DFT-HSE06 gives AcRb₂S₄Y [P2/m] a theoretical direct band gap of 3.42 eV, a bandgap calculated with spin–orbit coupling (SOC) of 3.33 eV and a theoretical lowest direct energy gap with spin–orbit effects of 3.35 eV.
DFT-HSE06 predicts that RbSe₄TaTl₂ [I-42m] has a theoretical E_gap of 2.90 eV.
r2SCAN+rVV10 gives C22H24O8 [P-1] an energy above the convex hull of 220 meV atom⁻¹, a cohesive energy of the solid of 4.90 eV per atom and a ρ_calc of 1.49 g cm⁻³.
r2SCAN+rVV10 predicts that PtSbY₂ [Amm2] has an ε″ (interband, 3 eV) of 14 and an ε″ (interband, 5 eV) of 9.2.
DFT-r2SCAN predicts that Cr₃Ni₂Rh₆ [P-1] has a ρλ along the worst axis of 18.4 ×10⁻¹⁶ Ω m².
DFT-r2SCAN predicts that Cr₆MnV₅ [Cmmm] has a ρλ along the worst axis of 14.5 ×10⁻¹⁶ Ω m² and a spin polarization of the current of -3 %.
r2SCAN+rVV10 predicts that AgIn₂LiSe₄ [I-4] has an energy above the convex hull of 0.0 meV atom⁻¹, a cohesive energy of the solid of 3.37 eV per atom and a ρ_calc of 5.13 g cm⁻³.
r2SCAN with spin–orbit coupling gives Ba₃F₁₂Sc₂ [P4/mbm] a spin splitting of the valence band of 0.00 meV, a valence-band spin-splitting strength αv of 0.00 eV Å, a spin-orbit-induced spin splitting in the conduction band of 0.00 meV and a spin-splitting coefficient α for conduction electrons of 0.00 eV Å.
r2SCAN+rVV10 gives F₃H₄NOTi [Pma2] a zz component of the N electric-field-gradient tensor in its principal axis system of -0.86 ×10²¹ V/m², a η of the EFG at N of 0.32, a modulus of the nitrogen nuclear quadrupole coupling e²Qq/h of 0.425 MHz, a highest NQR transition frequency for N of 0.353 MHz, a zz component of the Ti electric-field-gradient tensor in its principal axis system of -9.07 ×10²¹ V/m² and a η of the EFG at Ti of 0.94.
DFT-r2SCAN gives Al₃Pt₄SiY₂ [P-4m2] a Drude plasma frequency of 3.87 eV, an rms band velocity at the Fermi level of 5.71 ×10⁵ m/s, a ρ·λ of 19.0 ×10⁻¹⁶ Ω m², a min. plasma freq. of 2.35 eV, a max. plasma freq. of 4.44 eV and a resistivity × MFP along the best axis of 14.3 ×10⁻¹⁶ Ω m².
r2SCAN+rVV10 gives Cl₆PdSr [R-3m] a second-order elastic constant C11 of 20.0 GPa, a second-order elastic constant C12 of 16.3 GPa, a second-order elastic constant C13 of 29.2 GPa, a second-order elastic constant C33 of 86.8 GPa, a second-order elastic constant C44 of 27.0 GPa and a second-order elastic constant C14 of -5.2 GPa.
DFT-r2SCAN predicts that C₃Cl₅Y₆ [C2/m] has a width of the energy range where the principal components of Re ε differ in sign of 0.79 eV and a mean ε2 over 800–2500 nm (interband only, no Drude term) of 0.70.
As measured, V2O5 (Pmmn) has a bulk modulus of 50 GPa. r2SCAN+rVV10 predicts that shcherbinaite (vanadium pentoxide) has a band-gap shift per unit pressure of -90.9 meV/GPa, a theoretical band-gap deformation potential dE_g/d ln V of 4.38 eV, a theoretical direct-gap volume deformation potential aV of 2.40 eV and a bulk modulus B of 48.2 GPa.
DFT-r2SCAN gives U2SeS [R-3m] an ε″ (interband, 3 eV) of 6.1 and an ε″ (interband, 5 eV) of 5.0.
r2SCAN+rVV10 predicts that C₁₀H₂₂O₄ [P2₁/c] has a m*_DOS (electrons) of 4.9 m_e, an effective density of states in the conduction band at 300 K of 2.7e+20 per cm³, an energy of the next conduction band above the lowest one of 0.08 eV, a mh* of 6.1 m_e, a mh* (DOS) of 12 m_e and a valence-band effective DOS at 300 K of 1e+21 per cm³.
r2SCAN shifted to the HSE06 gap gives F₆GeHg₃S₂ [C2/m] a long-wavelength index of refraction of 1.98, an ion-clamped dielectric constant of 3.92, a refractive index n (λ = 589 nm) of 2.04, a long-wavelength birefringence of 0.246, an optical anisotropy Δn (589 nm) of 0.279 and an Abbe number (νd) of 22.
DFT-r2SCAN predicts that Cu₄Ni₄Pt [I4/mmm] has a modulus of the copper nuclear quadrupole coupling e²Qq/h of 3.26 MHz and a highest NQR transition frequency for Cu of 1.77 MHz.
DFT-HSE06 predicts that Eu2NiMnO6 [P21/c] has a theoretical direct band gap of 2.27 eV.
DFT-HSE06 gives F₅OV₂ [C2] a theoretical direct band gap of 2.85 eV.
DFT-r2SCAN gives CuNi₁₅V₄ [P4/mmm] a N(EF) of 0.64 per eV per atom.
DFT-r2SCAN gives LiMgInF6 [P42nm] a mean Bader charge on lithium atoms of 0.93 e, a mean Bader charge on magnesium atoms of 1.80 e, a mean Bader charge on indium atoms of 2.21 e and a mean Bader charge on fluorine atoms of -0.82 e.
DFT-r2SCAN predicts that Co₉Mn₂Sc [R-3m] has a μ_0M_s of 1.77 T and a spin polarization of the density of states at the Fermi level of -67 %.
DFT-HSE06 predicts that O₄Rb₂SnSr [I-4] has a theoretical E_gap of 4.10 eV.
DFT-r2SCAN predicts that Zr2Pd2P3 [C2/m] has a Drude plasma frequency of 2.62 eV, an rms band velocity at the Fermi level of 4.13 ×10⁵ m/s, a ρ·λ of 31.6 ×10⁻¹⁶ Ω m², a min. plasma freq. of 2.29 eV, a max. plasma freq. of 3.08 eV and a resistivity × MFP along the best axis of 23.2 ×10⁻¹⁶ Ω m².